First-principles data

r2SCAN+D3(BJ) predicts that the (001) surface of K2RuBr6 in C2/m (11.8 Å film) has a net moment of 0.22 μB/atom.
vdW-DF-C09 predicts that the (100) surface of TiMn2Ga5 in I4/mmm (7.6 Å film) has a net moment of 0.68 μB/atom.
AM05 predicts that the (100) facet of Pt₄Ni₃Sn in I4/mmm (slab thickness = 7.8 Å) has a net moment of 0.24 μB/atom.
r²SCAN predicts that the (100) facet of RbMoPO₅Cl in P4/nmm (slab thickness = 12.9 Å) has a net moment of 0.11 μB/atom.
PBEsol gives the (100) facet of CoPdNi₂ in I4̄m2 (slab thickness = 7.1 Å) a net moment of 0.94 μB/atom.
LDA gives NiCu in C2/m a net moment of 0.08 μB/atom.
LDA predicts that Sr₂IrGaO₆ in C2/m has a net moment of 0.04 μB/atom.
PBEsol gives PtNi₆ in R3̄ a net moment of 0.60 μB/atom.
PBEsol+SOC gives beta-RbCrCl₃ in C2/m (remark: not the ground state) a net moment of 0.80 μB/atom.
HSE06 gives the (100) facet of Co₂Zn₂Ga in P4/mbm (slab thickness = 8.8 Å) a net moment of 0.55 μB/atom.
r2SCAN+rVV10 predicts that the (100) surface of Sr2FeReO6 in I4/m (5.5 Å film) has a net moment of 0.50 μB/atom.
TASK gives ErSeO3Cl in Pnma a net moment of 0.50 μB/atom.
r2SCAN+rVV10 gives TaCrMo₄C₄ in P2/m a net moment of 0.16 μB/atom.
r²SCAN predicts that a sheet of NiC₄N₂H₈O₄ in C2/m (2 monolayers) has a net moment of 0.11 μB/atom.
HSE06 gives Co7Ga3 in C2/m a net moment of 1.15 μB/atom.
r²SCAN predicts that Cu₂CoGeO₅ in C2/m (remark: doubtful) has a net moment of 0.56 μB/atom.